Calculations on gaseous SiH2(vinyl) (name: dihydrido(vinyl)silicon) with G0W0@ωB97X-D3(BJ)//ωB97X-D3(BJ) (remark: not checked against measurements) yield a binding energy of the occupied level numbered 1 from the HOMO, degenerate sets counted once of 8.1 eV, a binding energy of the occupied level numbered 2 from the HOMO, degenerate sets counted once of 10.6 eV, a binding energy of the occupied level numbered 3 from the HOMO, degenerate sets counted once of 11.0 eV, a binding energy of the occupied level numbered 4 from the HOMO, degenerate sets counted once of 11.9 eV, a binding energy of the occupied level numbered 5 from the HOMO, degenerate sets counted once of 12.6 eV and a binding energy of the occupied level numbered 6 from the HOMO, degenerate sets counted once of 14.4 eV.

Calculations on gaseous MgCl(OiPr) (name: chloro(isopropoxo)magnesium) with G0W0@ωB97X-D3(BJ)//ωB97X-D3(BJ) yield a binding energy of the occupied level numbered 1 from the HOMO, degenerate sets counted once of 10.0 eV.

Calculations on gaseous ZnCl(OiPr) (name: chloro(isopropoxo)zinc) with G0W0@ωB97X-D3(BJ)//ωB97X-D3(BJ) yield a binding energy of the occupied level numbered 1 from the HOMO, degenerate sets counted once of 10.1 eV.

With G0W0@ωB97X-D3(BJ)//ωB97X-D3(BJ), we obtain for gaseous InH2(NHMe) (name: dihydrido(methylamido)indium) a binding energy of the occupied level numbered 1 from the HOMO, degenerate sets counted once of 8.6 eV.

With G0W0@ωB97X-D3(BJ)//ωB97X-D3(BJ), we obtain for gaseous ReO3H (name: hydridotrioxorhenium) (remark: not checked against measurements) a binding energy of the occupied level numbered 1 from the HOMO, degenerate sets counted once of 12.7 eV, a binding energy of the occupied level numbered 2 from the HOMO, degenerate sets counted once of 13.1 eV, a binding energy of the occupied level numbered 3 from the HOMO, degenerate sets counted once of 14.5 eV, a binding energy of the occupied level numbered 4 from the HOMO, degenerate sets counted once of 15.3 eV, a binding energy of the occupied level numbered 5 from the HOMO, degenerate sets counted once of 15.8 eV and a binding energy of the occupied level numbered 6 from the HOMO, degenerate sets counted once of 16.3 eV.

Calculations on gaseous AlH2(tBu) (name: (tert-butyl)dihydridoaluminium) with G0W0@ωB97X-D3(BJ)//ωB97X-D3(BJ) yield a binding energy of the occupied level numbered 1 from the HOMO, degenerate sets counted once of 9.3 eV.